Simulation summary

Q: What does r2SCAN give for K₃LiPd₂O₆ [C2/m, #12]?
A: The energy above the hull (EAH) is 6 meV atom⁻¹, the atomization energy per atom is 3.65 eV per atom and the mass per unit volume is 4.81 g/cc.

Q: What does r2SCAN give for strontiofluorite (strontium difluoride)?
A: The effective mass of electrons is 0.53 m₀.

Q: What does r2SCAN give for ZrVMo₁₄ [Cmmm, #65]?
A: The atomic volume is 15.8 Å³ per atom.

Q: What does r2SCAN+rVV10 give for Rb₃Ac₂US₆ [C2/m, #12]?
A: The m_h at 3° to [100] is 27 m₀ and the effective hole mass parallel to b is 29 m₀.

Task: estimate the r2SCAN result for UFe₅Sn [Pnma, #62].
Answer: magnitude of m_s(U) with SOC 2.27 μB, magnitude of m_s(Fe) with SOC 2.67 μB and total spin moment (SOC included) 9.67 μB per formula unit

Q: What does r2SCAN give for Sr₂Ga₂F₁₀·H₂O [Cmce, #64]?
A: The mean atoms-in-molecules (AIM) basin volume for Sr is 16.2 Å3, the mean atoms-in-molecules (AIM) basin volume for Ga is 6.6 Å3, the mean atoms-in-molecules (AIM) basin volume for O is 15.5 Å3, the mean atoms-in-molecules (AIM) basin volume for H is 1.4 Å3 and the mean atoms-in-molecules (AIM) basin volume for F is 14.0 Å3.

Task: estimate the r2SCAN result for LaCuAu₄Al₂ [R3̄m, #166].
Answer: atomic volume 18.9 Å³ per atom

Task: estimate the r2SCAN result for Ba₂Ga₄Al [P2₁/m, #11].
Answer: Al 3p electron count per atom (filled states) 2.3 and centroid of the occupied Al 3p PDOS (E_F = 0) -2.60 eV